DFT results

[r2SCAN] reconstructed bare monoclinic HfO2(001) with O then replaced by 2 F at 11.4 per nm², recoil ejection of HfF from the surface, outward-normal kick to the whole HfF group incl. shared ligands, 2 Hf-O, 4 Hf-F and 1 F-Hf bonds to the surface, Hf 1.22 Å below the highest atom, 1.06 nm² cell, 0 K: mean length of its Hf-O bonds to the surface before the kick = 2.03 Å, mean length of its Hf-F bonds to the surface before the kick = 2.10 Å, bond length d_F–Hf to the substrate before the impulse = 2.21 Å, d(Hf-F) within the group, prior to the kick = 2.02 Å, initial net Bader charge of the group = 2.01 e, net atomic charge from Bader analysis of the Hf atom about to be kicked = 2.73 e